wurtzite ZnSe (P63mc); PBE; calculated largest eigenvalue gap in the neighborhood of the Fermi level: 1.211 eV; calculated E_gap (HOMO-LUMO): 1.211 eV [lab value: band gap 2.8 eV (wurtzite)]